Simulation summary

zircon-type ZrSiO$_{4}$, hydrogen-vacancy pair (H$_{i}$–V$_{O}$), charge state -3, C1 symmetry
functional: RPBE at r²SCAN's lattice
H–Si bond length at the defect: 1.764 Å